First-principles data

| compound | symmetry | functional | remark | formation energy [eV/atom] | experiment |
|---|---|---|---|---|---|
| Cd3MgS2Te2 | R3m, No. 160 | AM05 | doubtful: it includes the strain energy of another functional's geometry | -0.6 | - |
| HgCd3S3Te | R3m | DFT (PBEsol) | - | -0.4 | - |
| Zn7Ni | Fm-3m | SevenNet-0 (machine-learned potential) | - | -0.1 | - |
| PtCoNi14 | Amm2, No. 38 | optPBE-vdW | doubtful: it includes the strain energy of another functional's geometry | 0.0 | - |
| Sc5BiTe4 | Immm, No. 71 | r2SCAN meta-GGA | - | -1.2 | - |
| BaCa2NP | P4/mmm, No. 123 | TPSS | - | -0.9 | - |
| Ni3B2 | Immm | HSE06 hybrid DFT | doubtful: it includes the strain energy of another functional's geometry | -0.2 | - |
| La2GaO2 | I4/mmm, No. 139 | MACE-MPA-0 (machine-learned potential) | - | -2.5 | - |
| MgHg4SSe4 | R3m, No. 160 | DFT (PBEsol) | - | -0.4 | - |
| RhPtAl2 | Fm-3m, No. 225 | DFT-LDA | - | -1.0 | - |
| MgCoPb | P4/nmm, No. 129 | r2SCAN meta-GGA | - | 0.2 | - |
| La2RhPdB2N2 | C2, No. 5 | r2SCAN+D3(BJ)-ATM | - | -1.2 | - |
| V6C3P | R3, No. 146 | DFT (PBEsol) | - | -0.5 | - |
| Ti2Ru4Ni2B | I4/mmm, No. 139 | DFT-LDA | doubtful: it includes the strain energy of another functional's geometry | -0.4 | - |
| Cu2In | I4/mmm, No. 139 | MS-B86bl | doubtful: it includes the strain energy of another functional's geometry | 0.0 | Cu2In (η, P63/mmc): formation enthalpy -24 kJ/mol |
| Mg2ZnTe3 | Immm | r2SCAN meta-GGA | - | -0.7 | - |